Simulation summary

bare (110)-oriented surface of rutile-structured TiO$_{2}$, surface Ti atom (bonded to 5 O, and to C of the adsorbate; 0.9 Å below the adsorbate-free surface's top heavy atom) beside the adsorbed product of the step InMe3 → InMe2* + Me*, coverage 0.87 per nm² by HSE06 ΔSCF on r2SCAN+rVV10 geometries (remark: its lab check passed, but had no case like this; the product may have lower forms; less sure, as electrons probably drifted into a level that the hole pulls down; less sure for a transition metal in a compound) -> XPS chemical shift of Ti 2p3/2 from the substrate component -0.57 eV
amorphous InGaZnO4 with 6.9 OH per nm², Ti atom (in C6H14O2Ti; bonded to 2 O, and to 2 O of the surface) of the adsorbed product of the step O-H* + O-Ti(OiPr)3* → (O)2Ti(OiPr)2* + iPrOH (earlier: Ti(OiPr)4 binds at O-H and loses OiPr as iPrOH), coverage 0.86 per nm² by PBEsol ΔSCF on r2SCAN+rVV10 geometries (remark: not checked against measurements; one small patch, and a learned potential made the glass; the surface is metastable, as it has a lower form; the product may have lower forms; less sure for a transition metal in a compound) -> core-level Ti 2p3/2 binding-energy shift (relative to Ti bonded to 4 O in gaseous Ti(OiPr)4) -0.59 eV
bare Mo(110), Ti atom (bonded to 4 O, and to 2 Mo of the surface) of intact adsorbed Ti(OMe)4, coverage 0.89 per nm² by RPBE ΔSCF on r2SCAN+rVV10 geometries (remark: not checked against measurements; less sure for a transition metal in a compound) -> core-level Ti 2p3/2 binding-energy shift (relative to Ti bonded to 4 O in gaseous Ti(OMe)4, after adding the adsorbate-free surface's work function) -3.35 eV
clean C54-TiSi$_{2}$(001), surface Ti atom (bonded to 8 Si, and to N of the adsorbate; 0.1 Å above the adsorbate-free surface's top heavy atom) beside reacted ZrCp(NMe2)3 (split into C9H17N2Zr (on Si and Ti) and C2H6N (on Ti)), coverage 0.64 per nm² by RPBE ΔSCF on r2SCAN+rVV10 geometries (remark: its lab check passed, but had no case like this; the thin slab distorts; the surface is metastable, as it has a lower form; other products may be lower) -> XPS chemical shift of Ti 2p3/2 from the substrate component 0.70 eV